Calculated properties

HSE06 gives Co₅IrCu₂Al₆ in Pm (remark: doubtful: it includes the strain energy of another functional's geometry) a formation energy of -0.17 eV per atom.